DFT results

We ran DFT (PBEsol) on titanium ruthenium oxide (TiRuO₄) (space group P2₁/c) (at 5 GPa) and found that its net magnetic moment is 0.07 μB/atom. When YAgOSe (space group R3m) is calculated with DFT (r2SCAN) (remark: doubtful: it includes the strain energy of another functional's geometry), the formation energy is -1.84 eV/atom.